Computed values

When the (010) surface plane of TiSnSb (space group Fddd, #70) (12.1 Å film) is calculated with r2SCAN meta-GGA, the mean NN distance is 2.829 Å, the vertical distance between the film's topmost and bottommost nuclei is 10.85 Å and the smallest interatomic separation is 2.718 Å.
We ran LAK on Zr₆FeAs₂ (space group P6̄2m, #189) and found that its average DOS within approximately ±0.4 eV of the Fermi level is 0.842 states/eV per atom.
We ran r2SCAN meta-GGA on the (100) surface of GaAl4P2As3 (space group Imm2) (5.9 Å film) and found that its IP is 5.6 eV.
We ran PET-OMat-S (machine-learned potential) on La₂YNi (space group P4mm, #99) (remark: without LO-TO splitting) and found that its highest-frequency Γ mode without LO–TO splitting is 134 cm-1.
We ran r²SCANh on Ag4In2SbAsSe8 (space group Cm) and found that its computed band-gap energy is 1.8 eV.
We ran PBEsol+D3(BJ) on the (010) surface plane of CdHgZn₃Te₅ (space group Cm, #8) (4.4 Å film) and found that its electron affinity is 3.2 eV.
When a substitutional Sb impurity at the S site (Sb_S) (site 6 of 8) in Ta₂WVS₈ (space group P3m1, #156) (1 in 24) is calculated with r2SCAN meta-GGA (remark: doubtful: it includes the strain energy of another functional's geometry), the substitution energy is 2.7 eV.
When AgBiF₄ (space group P4/mmm, #123) is calculated with DFT (PBEsol), the elastic stiffness c44 is 14.23 GPa, the Voigt-Reuss-Hill Poisson ratio ν_VRH is 0.365, the longitudinal sound speed in the polycrystalline material is 3.919 km s⁻¹, the speed of sound (shear waves, polycrystal) is 1.807 km s⁻¹ and the Θ_D (elastic) is 245.6 K.